First-principles data

| Compound | Symmetry | Functional | Result |
|---|---|---|---|
| orthorhombic Hf$_{4}$PdAg | Cmmm, No. 65 | WC | mean density of states in a window of roughly ±0.2 eV centred on E$_{F}$ 0.519 states/eV per atom |
| monoclinic HfZrS$_{3}$Te | Cm, No. 8 | rVV10 | mean density of states in a window of roughly ±0.2 eV centred on E$_{F}$ 0.107 states/eV per atom; Hill-averaged shear modulus G$_{H}$ 20.28 GPa; E$_{VRH}$ 50.27 GPa; ν (Hill average) 0.239 |